Computed values

La8Rh5Au (I-4) / DFT (r2SCAN) / stiffness coefficient c11 91.9 GPa / stiffness coefficient c12 41.1 GPa / stiffness coefficient c13 43.6 GPa / stiffness coefficient c33 92.8 GPa / stiffness coefficient c44 12.0 GPa / stiffness coefficient c66 10.1 GPa
S4I2O15 (P1) / r²SCAN+rVV10 / stiffness coefficient c11 27.6 GPa / stiffness coefficient c12 15.5 GPa / stiffness coefficient c13 15.4 GPa / stiffness coefficient c22 70.9 GPa / stiffness coefficient c23 19.6 GPa / stiffness coefficient c33 36.7 GPa
C11H11NO3 (P-1) / r²SCAN+rVV10 / stiffness coefficient c11 25.1 GPa / stiffness coefficient c12 13.3 GPa / stiffness coefficient c13 6.5 GPa / stiffness coefficient c22 20.4 GPa / stiffness coefficient c23 11.8 GPa / stiffness coefficient c33 26.2 GPa
HfZr5Ru6 (Immm) / DFT (r2SCAN) / stiffness coefficient c11 311 GPa / stiffness coefficient c12 107 GPa / stiffness coefficient c13 167 GPa / stiffness coefficient c22 368 GPa / stiffness coefficient c23 107 GPa / stiffness coefficient c33 309 GPa